DFT results

crystal  space group  method  remark  E_f [eV atom⁻¹]  measured
SrPbTi2O6  P4mm  SevenNet-l3i5+D3(BJ) (machine-learned potential)  -  -2.80  -
InAg2  P63/mmc, hexagonal  DFT (LDA)  doubtful: it includes the strain energy of another functional's geometry  0.02  -
PbFe2F8  I422  PBE+U  -  -2.49  -
SnAuLa  P63mc, hexagonal  DFT-PBEsol  -  -0.90  -
NbTiSe4  R-3m, rhombohedral  DFT-PBEsol  -  -0.64  -
MoWTa2P4  P3m1, trigonal  PET-OMat-S (machine-learned potential)  -  -0.72  -
Pd2GeSi  P4/mmm, tetragonal  SevenNet-l3i5 (machine-learned potential)  doubtful: it relaxed to a cell whose proportions differ from the given one's by over 8%  -0.24  -
RuLaBa2O6  C2/m, monoclinic  vdW-DF-cx  -  -2.67  -
BaTiTe2H2  Pmm2  DFT-PBE  -  -0.64  -
Ga2CO  P-6m2  DFT (LDA)  -  -0.50  -
GaInNi4Mn2  R-3m, rhombohedral  DFT (LDA)  doubtful: it includes the strain energy of another functional's geometry  -0.10  -
W4CoNi  R-3m  DFT (LDA)  doubtful: it includes the strain energy of another functional's geometry  0.76  -
OsFeSr2O6  I4/mmm, tetragonal  PBE+U  -  -2.33  -
Co6PtNi  P-6m2  DFT (LDA)  doubtful: it includes the strain energy of another functional's geometry  0.00  -
SnGeSi14  P-42m, tetragonal  DFT-PBE  -  0.04  -
AlGa3In2Sb6  P3m1, trigonal  DFT-PBEsol  doubtful: it includes the strain energy of another functional's geometry  -0.07  -
In3NP2  P3m1, trigonal  PBEsol+D3(BJ)  -  -0.01  -
yttrium orthoaluminate  R-3c, rhombohedral  RPBE  doubtful: it includes the strain energy of another functional's geometry  -3.07  YAlO3 (perovskite, Pnma): formation enthalpy = -1813.4 kJ/mol, or -3.7589 eV/atom (298 K)
La2ScLuO6  Pm  vdW-DF-C09  doubtful: it includes the strain energy of another functional's geometry  -3.67  -
AsNbO4  P-4m2  DFT-PBEsol  -  -1.88  -
Ru3Cr3P2  Pm, monoclinic  DFT-r2SCAN  doubtful: it includes the strain energy of another functional's geometry  0.08  -
Hf2CN  Cm, monoclinic  optB88-vdW  doubtful: it includes the strain energy of another functional's geometry  -1.40  -
GeSi5N8  Pm, monoclinic  PET-MAD-S 1.6 (machine-learned potential)  -  -1.11  -
Al6NbTa  C2/m, monoclinic  DFT-PBEsol  -  -0.38  -
TaWNb2P4  Amm2  AM05  -  -0.92  -
PtZrS4  P2/m, monoclinic  vdW-DF-C09  doubtful: it includes the strain energy of another functional's geometry  -1.13  -
Mg2Zn3O5  Imm2  r2SCAN+rVV10  doubtful: it includes the strain energy of another functional's geometry  -2.19  -
FeRhPtAl  Pmmm  PET-OMat-S (machine-learned potential)  -  -0.56  -
V2SmBa3O8  Amm2, orthorhombic  PBE+U  -  -3.04  -
GaIn3N2As2  P3m1, trigonal  DFT-r2SCAN  doubtful: it includes the strain energy of another functional's geometry  -0.10  -
Pt3Cu2Hg3  P4mm  DFT-PBEsol  -  0.03  -
LaMnAsBi  I4/mmm  DFT-PBEsol  -  -0.62  -